Simulation summary

| Crystal | System | Method | Remark | Result |
|---|---|---|---|---|
| 4H-SiC (P63mc) doped with boron to 3.0×10²¹ cm⁻³ (6.25% of the silicon sites) | uncharged dopants in a regular array, each on a hexagonal site next to 4 carbon atoms, r2SCAN lattice as before doping, 3m symmetry at the dopant, SOC ignored | r²SCAN | not checked against measurements; another form is close in energy, and other methods may prefer it | shift on doping of the lowest level into which the conduction band edge splits 0.142 eV; spectral weight of the lowest level into which the conduction band edge splits 70 %; shift on doping of the second-lowest level into which the conduction band edge splits 0.461 eV; spectral weight of the second-lowest level into which the conduction band edge splits 21 %; shift on doping of the third-lowest level into which the conduction band edge splits 0.502 eV; spectral weight of the third-lowest level into which the conduction band edge splits 7 % |
| SiGe (F-43m) with N on 3.12% of the Ge sites (7.3×10²⁰ cm⁻³) | ordered alloy, periodic array of neutral dopants, at the undoped r2SCAN lattice, site symmetry 3m, no spin-orbit coupling | r²SCAN | not checked against measurements; the conduction band edge is ill-defined | shift on doping of the lowest level into which the conduction band edge splits (minority spin) -0.186 eV; spectral weight of the lowest level into which the conduction band edge splits (minority spin) 38 %; shift on doping of the second-lowest level into which the conduction band edge splits (minority spin) 0.071 eV; spectral weight of the second-lowest level into which the conduction band edge splits (minority spin) 23 %; shift on doping of the third-lowest level into which the conduction band edge splits (minority spin) 0.189 eV; spectral weight of the third-lowest level into which the conduction band edge splits (minority spin) 32 % |
| 3C-SiC (F-43m) with Bi on 3.12% of the C sites (1.5×10²¹ cm⁻³) | periodic array of neutral dopants, at the undoped r2SCAN lattice, no spin-orbit coupling | TASK on r2SCAN geometries | not checked against measurements | shift on doping of the lowest level into which the conduction band edge splits -0.776 eV; spectral weight of the lowest level into which the conduction band edge splits 31 %; shift on doping of the second-lowest level into which the conduction band edge splits 0.127 eV; spectral weight of the second-lowest level into which the conduction band edge splits 65 % |
| 2H-WS2 (P63/mmc) with Ta on 12.5% of the W sites (2.3×10²¹ cm⁻³) | bulk layered crystal, periodic array of neutral dopants, at the undoped r2SCAN+rVV10 lattice, no spin-orbit coupling | HSE06 on r2SCAN+rVV10 geometries | not checked against measurements | shift on doping of the lowest level into which the conduction band edge splits 0.089 eV; spectral weight of the lowest level into which the conduction band edge splits 69 %; shift on doping of the second-lowest level into which the conduction band edge splits 0.180 eV; spectral weight of the second-lowest level into which the conduction band edge splits 23 % |
| 2H-WSe2 (P63/mmc) with Ta on 12.5% of the W sites (2.0×10²¹ cm⁻³) | bulk layered crystal, periodic array of neutral dopants, at the undoped r2SCAN+rVV10 lattice, no spin-orbit coupling | LAK on r2SCAN+rVV10 geometries | not checked against measurements | shift on doping of the lowest level into which the conduction band edge splits (minority spin) 0.090 eV; spectral weight of the lowest level into which the conduction band edge splits (minority spin) 78 %; shift on doping of the second-lowest level into which the conduction band edge splits (minority spin) 0.200 eV; spectral weight of the second-lowest level into which the conduction band edge splits (minority spin) 15 % |
| R3m InGaZnO4 with Sb substituted for 4% of the Ga atoms (4.9×10²⁰ cm⁻³) | Ga and Zn on separate crystal planes, periodically arranged neutral dopants, cell fixed to the undoped r2SCAN one, spin-orbit interaction omitted | LAK on r2SCAN geometries | not checked against measurements; the conduction band edge is ill-defined | shift on doping of the lowest level into which the conduction band edge splits -0.496 eV; spectral weight of the lowest level into which the conduction band edge splits 56 %; shift on doping of the second-lowest level into which the conduction band edge splits 0.473 eV; spectral weight of the second-lowest level into which the conduction band edge splits 43 % |
| 2H polytype of MoS2 (P63/mmc) with bromine replacing 6.25% of the sulfur (2.3×10²¹ dopant atoms per cm³) | layered crystal in bulk form, neutral dopant superlattice, r2SCAN+rVV10 cell parameters of the undoped host, SOC excluded | r2SCAN on r2SCAN+rVV10 geometries | not checked against measurements; its carriers are neither clearly free nor bound | shift on doping of the lowest level into which the conduction band edge splits -0.438 eV; spectral weight of the lowest level into which the conduction band edge splits 23 %; shift on doping of the second-lowest level into which the conduction band edge splits -0.185 eV; spectral weight of the second-lowest level into which the conduction band edge splits 30 %; shift on doping of the third-lowest level into which the conduction band edge splits -0.067 eV; spectral weight of the third-lowest level into which the conduction band edge splits 27 % |
| bismuth-doped silicon (Fd-3m) with a substitutional dopant concentration of 7.7×10²⁰ cm⁻³ (1.56 at.%) | neutral dopants in a periodic supercell, undoped r2SCAN lattice parameters, without SOC | TASK on r2SCAN geometries | not checked against measurements | shift on doping of the lowest level into which the conduction band edge splits -0.114 eV; spectral weight of the lowest level into which the conduction band edge splits 82 %; shift on doping of the second-lowest level into which the conduction band edge splits 0.066 eV; spectral weight of the second-lowest level into which the conduction band edge splits 11 % |
| GaAs:C (F-43m, N_C = 6.9×10²⁰ cm⁻³, 3.12% of As sites) | neutral dopants in a periodic supercell, undoped r2SCAN lattice parameters, without SOC | TASK on r2SCAN geometries | not checked against measurements | shift on doping of the lowest level into which the conduction band edge splits -0.178 eV; spectral weight of the lowest level into which the conduction band edge splits 80 %; shift on doping of the second-lowest level into which the conduction band edge splits 0.300 eV; spectral weight of the second-lowest level into which the conduction band edge splits 17 % |
| Ge (Fd-3m) with P on 1.85% of the Ge sites (8.1×10²⁰ cm⁻³) | periodic array of neutral dopants, at the undoped r2SCAN lattice, no spin-orbit coupling, conduction band edge taken at L | HSE06 on r2SCAN geometries | not checked against measurements | shift on doping of the lowest level into which the conduction band edge splits -0.176 eV; spectral weight of the lowest level into which the conduction band edge splits 89 %; shift on doping of the second-lowest level into which the conduction band edge splits 0.477 eV; spectral weight of the second-lowest level into which the conduction band edge splits 10 % |
| 2H-WS2 (P63/mmc) with a substitutional N_S density of 5.7×10²⁰ cm⁻³ (1.56% of the S sublattice) | layered crystal in bulk form, neutral dopant superlattice, r2SCAN+rVV10 cell parameters of the undoped host, SOC excluded | r2SCAN on r2SCAN+rVV10 geometries | not checked against measurements | shift on doping of the lowest level into which the conduction band edge splits 0.033 eV; spectral weight of the lowest level into which the conduction band edge splits 74 %; shift on doping of the second-lowest level into which the conduction band edge splits 0.102 eV; spectral weight of the second-lowest level into which the conduction band edge splits 20 % |
| Sn-substituted 4H-SiC (P63mc, dopant concentration 3.8×10²⁰ cm⁻³, 0.781% of C positions) | uncharged dopants in a regular array, each on a hexagonal site next to 4 silicon atoms, r2SCAN lattice as before doping, 3m symmetry at the dopant, SOC ignored | LAK on r2SCAN geometries | not checked against measurements; another form is close in energy, and other methods may prefer it | shift on doping of the lowest level into which the conduction band edge splits -0.146 eV; spectral weight of the lowest level into which the conduction band edge splits 27 %; shift on doping of the second-lowest level into which the conduction band edge splits 0.013 eV; spectral weight of the second-lowest level into which the conduction band edge splits 66 % |
| 2H-MoSe2 (P63/mmc) with a substitutional Br_Se density of 5.0×10²⁰ cm⁻³ (1.56% of the Se sublattice) | layered crystal in bulk form, neutral dopant superlattice, r2SCAN+rVV10 cell parameters of the undoped host, SOC excluded | TASK on r2SCAN+rVV10 geometries | not checked against measurements; its carriers are neither clearly free nor bound; the conduction band edge is ill-defined | shift on doping of the lowest level into which the conduction band edge splits (majority spin) -0.211 eV; spectral weight of the lowest level into which the conduction band edge splits (majority spin) 18 %; shift on doping of the second-lowest level into which the conduction band edge splits (majority spin) -0.091 eV; spectral weight of the second-lowest level into which the conduction band edge splits (majority spin) 23 %; shift on doping of the third-lowest level into which the conduction band edge splits (majority spin) -0.024 eV; spectral weight of the third-lowest level into which the conduction band edge splits (majority spin) 37 % |
| 4H-SiC (P63mc) doped with antimony to 1.0×10²¹ cm⁻³ (2.08% of the carbon sites) | uncharged dopants in a regular array, each on a hexagonal site next to 4 silicon atoms, r2SCAN lattice as before doping, 3m symmetry at the dopant, SOC ignored | LAK on r2SCAN geometries | not checked against measurements; another form is close in energy, and other methods may prefer it; the conduction band edge is ill-defined | shift on doping of the lowest level into which the conduction band edge splits -0.607 eV; spectral weight of the lowest level into which the conduction band edge splits 21 %; shift on doping of the second-lowest level into which the conduction band edge splits -0.144 eV; spectral weight of the second-lowest level into which the conduction band edge splits 10 %; shift on doping of the third-lowest level into which the conduction band edge splits 0.004 eV; spectral weight of the third-lowest level into which the conduction band edge splits 63 % |
| SiGe (F-43m) with N on 0.926% of the Si sites (2.2×10²⁰ cm⁻³) | ordered alloy, periodic array of neutral dopants, at the undoped r2SCAN lattice, no spin-orbit coupling | LAK on r2SCAN geometries | not checked against measurements | shift on doping of the lowest level into which the conduction band edge splits (minority spin) 0.000 eV; spectral weight of the lowest level into which the conduction band edge splits (minority spin) 49 %; shift on doping of the second-lowest level into which the conduction band edge splits (minority spin) 0.044 eV; spectral weight of the second-lowest level into which the conduction band edge splits (minority spin) 44 % |
| P-substituted 4H-SiC (P63mc, dopant concentration 7.6×10²⁰ cm⁻³, 1.56% of C positions) | uncharged dopants in a regular array, each on a hexagonal site next to 4 silicon atoms, r2SCAN lattice as before doping, 3m symmetry at the dopant, SOC ignored | HSE06 on r2SCAN geometries | not checked against measurements; another form is close in energy, and other methods may prefer it | shift on doping of the lowest level into which the conduction band edge splits -0.250 eV; spectral weight of the lowest level into which the conduction band edge splits 28 %; shift on doping of the second-lowest level into which the conduction band edge splits -0.035 eV; spectral weight of the second-lowest level into which the conduction band edge splits 72 % |
| GaAs:O (F-43m, N_O = 6.9×10²⁰ cm⁻³, 3.12% of As sites) | neutral dopants in a periodic supercell, undoped r2SCAN lattice parameters, without SOC | TASK on r2SCAN geometries | not checked against measurements; its carriers are neither clearly free nor bound; the conduction band edge is ill-defined | shift on doping of the lowest level into which the conduction band edge splits -1.081 eV; spectral weight of the lowest level into which the conduction band edge splits 36 %; shift on doping of the second-lowest level into which the conduction band edge splits 0.205 eV; spectral weight of the second-lowest level into which the conduction band edge splits 50 % |
| 3C polytype of SiC (F-43m) with boron substituting for 3.12% of the carbon at a dopant density of 1.5×10²¹ cm⁻³ | neutral dopants in a periodic supercell, undoped r2SCAN lattice parameters, without SOC | HSE06 on r2SCAN geometries | not checked against measurements; its carriers are neither clearly free nor bound | shift on doping of the lowest level into which the conduction band edge splits (minority spin) 0.054 eV; spectral weight of the lowest level into which the conduction band edge splits (minority spin) 67 %; shift on doping of the second-lowest level into which the conduction band edge splits (minority spin) 0.102 eV; spectral weight of the second-lowest level into which the conduction band edge splits (minority spin) 33 % |
| tellurium-doped silicon (Fd-3m) with a substitutional dopant concentration of 7.7×10²⁰ cm⁻³ (1.56 at.%) | neutral dopants in a periodic supercell, undoped r2SCAN lattice parameters, without SOC | r²SCAN | not checked against measurements | shift on doping of the lowest level into which the conduction band edge splits -0.172 eV; spectral weight of the lowest level into which the conduction band edge splits 83 %; shift on doping of the second-lowest level into which the conduction band edge splits 0.340 eV; spectral weight of the second-lowest level into which the conduction band edge splits 9 % |
| gallium-doped germanium (Fd-3m) with a substitutional dopant concentration of 6.8×10²⁰ cm⁻³ (1.56 at.%) | periodic dopants in charge state q = 0, undoped lattice parameters from r2SCAN, w/o SOC, CB edge taken as Ec(L) | TASK on r2SCAN geometries | not checked against measurements | shift on doping of the lowest level into which the conduction band edge splits 0.042 eV; spectral weight of the lowest level into which the conduction band edge splits 74 %; shift on doping of the second-lowest level into which the conduction band edge splits 0.189 eV; spectral weight of the second-lowest level into which the conduction band edge splits 18 % |
| ZnO (P63mc) with Ge on 6.25% of the Zn sites (2.6×10²¹ cm⁻³) | periodic array of neutral dopants, at the undoped r2SCAN lattice, no spin-orbit coupling | LAK on r2SCAN geometries | not checked against measurements; the conduction band edge is ill-defined | shift on doping of the lowest level into which the conduction band edge splits -1.067 eV; spectral weight of the lowest level into which the conduction band edge splits 50 %; shift on doping of the second-lowest level into which the conduction band edge splits 1.046 eV; spectral weight of the second-lowest level into which the conduction band edge splits 42 % |
| GaAs (F-43m) with Ge on 3.7% of the Ga sites (8.1×10²⁰ cm⁻³) | periodic array of neutral dopants, at the undoped r2SCAN lattice, no spin-orbit coupling | TASK on r2SCAN geometries | not checked against measurements; its carriers are neither clearly free nor bound; the conduction band edge is ill-defined | shift on doping of the lowest level into which the conduction band edge splits -0.458 eV; spectral weight of the lowest level into which the conduction band edge splits 36 %; shift on doping of the second-lowest level into which the conduction band edge splits 0.106 eV; spectral weight of the second-lowest level into which the conduction band edge splits 63 % |
| Ge (Fd-3m) with Te on 0.463% of the Ge sites (2.0×10²⁰ cm⁻³) | periodic array of neutral dopants, at the undoped r2SCAN lattice, no spin-orbit coupling, conduction band edge taken at L | r²SCAN | not checked against measurements; its carriers are neither clearly free nor bound | shift on doping of the lowest level into which the conduction band edge splits (majority spin) -0.171 eV; spectral weight of the lowest level into which the conduction band edge splits (majority spin) 20 %; shift on doping of the second-lowest level into which the conduction band edge splits (majority spin) -0.022 eV; spectral weight of the second-lowest level into which the conduction band edge splits (majority spin) 75 % |
| InGaZnO4 (R3m) with Sb on 25% of the In sites (3.1×10²¹ cm⁻³) | crystal with Ga and Zn in separate layers, periodic array of neutral dopants, at the undoped r2SCAN lattice, no spin-orbit coupling | LAK on r2SCAN geometries | not checked against measurements; the conduction band edge is ill-defined | shift on doping of the lowest level into which the conduction band edge splits -1.211 eV; spectral weight of the lowest level into which the conduction band edge splits 57 %; shift on doping of the second-lowest level into which the conduction band edge splits 1.069 eV; spectral weight of the second-lowest level into which the conduction band edge splits 40 % |
| 4H-SiC (P63mc) doped with bismuth to 1.3×10²¹ cm⁻³ (2.78% of the carbon sites) | uncharged dopants in a regular array, each on a hexagonal site next to 4 silicon atoms, r2SCAN lattice as before doping, 3m symmetry at the dopant, SOC ignored | r²SCAN | not checked against measurements; another form is close in energy, and other methods may prefer it | shift on doping of the lowest level into which the conduction band edge splits (majority spin) -0.372 eV; spectral weight of the lowest level into which the conduction band edge splits (majority spin) 54 %; shift on doping of the second-lowest level into which the conduction band edge splits (majority spin) -0.014 eV; spectral weight of the second-lowest level into which the conduction band edge splits (majority spin) 34 % |
| 3C polytype of SiC (F-43m) with indium substituting for 6.25% of the carbon at a dopant density of 3.0×10²¹ cm⁻³ | neutral dopants in a periodic supercell, undoped r2SCAN lattice parameters, without SOC | LAK on r2SCAN geometries | not checked against measurements; the conduction band edge is ill-defined | shift on doping of the lowest level into which the conduction band edge splits -0.820 eV; spectral weight of the lowest level into which the conduction band edge splits 26 %; shift on doping of the second-lowest level into which the conduction band edge splits 0.323 eV; spectral weight of the second-lowest level into which the conduction band edge splits 63 % |
| R3m InGaZnO4 with Sb substituted for 6.25% of the Zn atoms (7.7×10²⁰ cm⁻³) | Ga and Zn on separate crystal planes, periodically arranged neutral dopants, cell fixed to the undoped r2SCAN one, site point group m, spin-orbit interaction omitted | TASK on r2SCAN geometries | not checked against measurements | shift on doping of the lowest level into which the conduction band edge splits -1.452 eV; spectral weight of the lowest level into which the conduction band edge splits 20 %; shift on doping of the second-lowest level into which the conduction band edge splits 0.207 eV; spectral weight of the second-lowest level into which the conduction band edge splits 79 % |
| 4H-SiC (P63mc) with As on 6.25% of the C sites (3.0×10²¹ cm⁻³) | periodic array of neutral dopants, site beside 4 Si (hexagonal), at the undoped r2SCAN lattice, site symmetry 3m, no spin-orbit coupling | HSE06 on r2SCAN geometries | not checked against measurements; another form is close in energy, and other methods may prefer it; its carriers are neither clearly free nor bound; the conduction band edge is ill-defined | shift on doping of the lowest level into which the conduction band edge splits -1.715 eV; spectral weight of the lowest level into which the conduction band edge splits 14 %; shift on doping of the second-lowest level into which the conduction band edge splits -0.225 eV; spectral weight of the second-lowest level into which the conduction band edge splits 15 %; shift on doping of the third-lowest level into which the conduction band edge splits 0.010 eV; spectral weight of the third-lowest level into which the conduction band edge splits 44 % |
| 2H-MoS2 (P63/mmc) with As on 6.25% of the S sites (2.3×10²¹ cm⁻³) | bulk layered crystal, periodic array of neutral dopants, at the undoped r2SCAN+rVV10 lattice, no spin-orbit coupling | HSE06 on r2SCAN+rVV10 geometries | not checked against measurements | shift on doping of the lowest level into which the conduction band edge splits 0.042 eV; spectral weight of the lowest level into which the conduction band edge splits 80 %; shift on doping of the second-lowest level into which the conduction band edge splits 0.093 eV; spectral weight of the second-lowest level into which the conduction band edge splits 14 % |
| 3C polytype of SiC (F-43m) with nitrogen substituting for 6.25% of the silicon at a dopant density of 3.0×10²¹ cm⁻³ | periodically repeated neutral impurity with 3m point symmetry, at the pure host's r2SCAN lattice constants, SOC not included | HSE06 on r2SCAN geometries | not checked against measurements | shift on doping of the lowest level into which the conduction band edge splits (minority spin) 0.066 eV; spectral weight of the lowest level into which the conduction band edge splits (minority spin) 22 %; shift on doping of the second-lowest level into which the conduction band edge splits (minority spin) 0.315 eV; spectral weight of the second-lowest level into which the conduction band edge splits (minority spin) 64 % |
| 4H-SiC (P63mc) with Ga on 2.08% of the C sites (1.0×10²¹ cm⁻³) | periodic array of neutral dopants, site beside 4 Si (hexagonal), at the undoped r2SCAN lattice, site symmetry 3m, no spin-orbit coupling | r²SCAN | not checked against measurements; another form is close in energy, and other methods may prefer it | shift on doping of the lowest level into which the conduction band edge splits (minority spin) -0.103 eV; spectral weight of the lowest level into which the conduction band edge splits (minority spin) 29 %; shift on doping of the second-lowest level into which the conduction band edge splits (minority spin) 0.062 eV; spectral weight of the second-lowest level into which the conduction band edge splits (minority spin) 65 % |
| 2H polytype of WS2 (P63/mmc) with bromine replacing 6.25% of the sulfur (2.3×10²¹ dopant atoms per cm³) | layered crystal in bulk form, neutral dopant superlattice, r2SCAN+rVV10 cell parameters of the undoped host, SOC excluded | TASK on r2SCAN+rVV10 geometries | not checked against measurements; its carriers are neither clearly free nor bound; the conduction band edge is ill-defined | shift on doping of the lowest level into which the conduction band edge splits -0.499 eV; spectral weight of the lowest level into which the conduction band edge splits 23 %; shift on doping of the second-lowest level into which the conduction band edge splits -0.224 eV; spectral weight of the second-lowest level into which the conduction band edge splits 28 %; shift on doping of the third-lowest level into which the conduction band edge splits -0.087 eV; spectral weight of the third-lowest level into which the conduction band edge splits 30 % |